First-principles data

We ran HISS on the Zr vacancy in monoclinic zirconium(IV) oxide [P21/c] (total magnetization (μB): 0 for q = -2, 1 for q = -3, metastable minimum for q = -3) (remark: one charge is never the lowest (negative U); this method missed its lab check) and found that its ε(2-/3-) − Ev is 2.90 eV and its Ec − ε(2-/3-) is 3.24 eV.
We ran r2SCAN-D4//ωB97X-D3(BJ) on the gas-phase dissociative ionization e⁻ + SiH(NEt2) → Si(NEt2)⁺ + H + 2 e⁻ (remark: not checked against measurements) and found that its thermochemical threshold Eth(0 K) is 9.26 eV.
We ran PBEsol on Cl solute atom at a CSL interface of Rh(111) and Ti(0001) (1.00 nm² of interface per solute atom, supercell with 16:13 surface cells, rotation angle 13.9°, in-plane strains in Ti of 1.6% and 1.6%) (remark: the same calculation in r2SCAN missed its lab check; an idealized interface, with no sites tried inside the Ti; a lower, rearranged form isn't counted; the conductor would break within itself first) and found that its free-surface minus interface segregation energy per solute atom (Rice-Wang, negative = embrittling), with the solute on the Rh fracture surface is -3.97 eV.
When a free-standing (111) nanofilm (thickness 1.15 nm) of aluminium [Fm-3m] (5 atomic layers thick, top surface covered by an ordered chlorine overlayer at 7.3 atoms nm⁻²) is calculated with RPBE on rescaled r2SCAN geometries (remark: not checked against measurements; the adsorbed atoms are so close that they probably repel and overlap), the energy of adsorption per chlorine atom from 1/2 Cl2, negative when bound, neglecting zero-point vibrations is -1.27 eV.
When R3m-phase InGaZnO4 doped on the In site at Ge/(Ge + In) = 25 at.% (3.1×10²¹ Ge atoms/cm³) (Ga and Zn ordered into separate layers, periodic impurities in the neutral charge state, lattice vectors from r2SCAN before doping, SOC off) is calculated with LAK on r2SCAN geometries (remark: the same calculation in HSE06 missed its lab check), the free-carrier optical mass for light polarised along c (rigid-band host, equal electron concentration) is 0.960 m0 and the free-carrier optical mass for light polarized perpendicular to c (rigid-band host, equal electron concentration) is 0.555 m0.
When CuPd (Pm-3m) is measured, a = 2.988 Å (CsCl type). We ran r2SCAN on B2 CuPd and found that its cell length a is 2.980 angstrom.
We ran B3LYP-D4/C-PCM on the second transition state in the aqueous cleavage of the Si-N bond of Si(NH2)2F-NHSiH3 (a cluster model of silicon nitride) by H3PO4 (3 further explicit waters, etchant at 1 mol/L, associative path; at this point: 2 H transfers) and found that its Si-N bond distance (bond to the leaving group) is 1.718 angstrom and its modulus of the imaginary frequency ωi is 1065 cm^-1.
We ran optB88-vdW//rev-vdW-DF2 on the reaction cyclo[C(C)CCHC(CC)CHCH]* → CCHC(CC)CHCHCC* on Ru(0001) precovered with 9.8 O per nm² (1.02 nm² surface supercell) (remark: the same calculation in rev-vdW-DF2 missed its lab check on clean surfaces' barriers) and found that its transition-state destabilisation relative to the clean surface, both energies referenced to the gas (positive = less stable) is 3.65 eV.
When a S substitutional in c-elemental silicon (S = 1/2 center, net charge +1, symmetry ~C3v) is calculated with DD-PBE0 on HSE06 geometries, the net spin magnetization summed over all S sites is 0.05 electrons and the net spin magnetization summed over all Si sites is 0.95 electrons.
We ran PBEsol on a (100) superlattice of rutile TiO2 and SnO2 (1 and 1 cation planes in turn, stress-free, space group Cmm2, the ideal rutile cell's axes, single domain at 0 K and fixed strain) (remark: the same calculation in r2SCAN+rVV10 missed its lab check; undoped rutile TiO2 comes out much too soft) and found that its minimum eigenvalue of the total (electronic + ionic) dielectric tensor is 19.5, its middle principal value of the diagonalised static permittivity tensor is 25.7 and its largest principal zero-frequency dielectric constant is 42.4.
When the reaction 1/2 Cl2(g) → Cl(surface) on Cl adsorbed on clean GaAs(110), coverage 13.3 nm⁻² (surface unit cell of 1.35 nm²) is calculated with r2SCAN+rVV10 (remark: this method missed its lab check on metals; a rebuilt layer, which a real surface needn't reach), the mean energy of reaction for building up this coverage from zero is -1.60 eV and the mean energy change of the reaction on going from 11.8 nm⁻² to this coverage is -1.31 eV.
When the reaction Al(SiH3)Cl(g) + e⁻ → Al(SiH3)(g) + Cl⁻(g) is calculated with B2GP-PLYP-D3(BJ)//ωB97X-D3(BJ) (remark: not checked against measurements), the thermochemical threshold Eth(0 K) is 0.29 eV.
When gaseous As(tBu)Cl2 (name: (tert-butyl)dichloroarsine) is calculated with binary-encounter-Bethe (BEB) theory on Hartree-Fock orbitals with an ωB97M-V threshold (remark: not checked against measurements), the total ionization cross section at an incident electron energy of 10 eV is 0.128 Å², the total ionization cross section at an incident electron energy of 12 eV is 0.516 Å², the total ionization cross section at an incident electron energy of 15 eV is 2.32 Å², the total ionization cross section at an incident electron energy of 20 eV is 6.87 Å², the total ionization cross section at an incident electron energy of 30 eV is 13.4 Å² and the total ionization cross section at an incident electron energy of 50 eV is 18.8 Å².
We ran r2SCAN+rVV10 on the reaction MoF6 → MoF5* + F* at a full inhibitor layer of acetic acid (bound by AcOH + OH* → C2H3O2* + H2O; 5.4 per nm²), less one molecule per cell, on amorphous Al2O3 surface with an OH density of 7.2 nm⁻² (1.11 nm² surface unit cell) (remark: not checked against measurements; one patch of a glass that a learned potential made; other bonds change too; the reference layer relaxed to a lower form; the slab has a lower form) and found that its E(adsorbed products) − E(separated reactants) is 0.67 eV.
We ran transition-state theory on optB88-vdW//r2SCAN+rVV10 on HfCl4 adsorbed on a full inhibitor layer of acetic acid (bound by AcOH → C2H3O* + O* + ½ H2; 3.9 per nm²), less one molecule per cell, on clean Mo(110) (surface cell area 1.54 nm², p = 10 Pa) (remark: not checked against measurements; with estimated vibrations) and found that its base-10 logarithm of the equilibrium fractional coverage of the intact adsorbate at 250 °C, without reactions is 0.0.
We ran r2SCAN+SOC + Boltzmann transport with a constant mean free path on tin triphosphide [R-3m] (crystal structure from r2SCAN) (remark: the same calculation in r2SCAN missed its lab check) and found that its ordinary Hall coefficient for B ∥ a and ωcτ ≪ 1 at 295 K (RH < 0 for electrons) is -3.21 ×10⁻¹⁰ m³/C, its ordinary Hall coefficient R0 in the low-field limit (T = 295 K, H ∥ c, negative for electrons) is -0.427 ×10⁻¹⁰ m³/C and its orientation-averaged normal Hall coefficient at 295 K (low field, negative for n-type conduction) is -2.28 ×10⁻¹⁰ m³/C.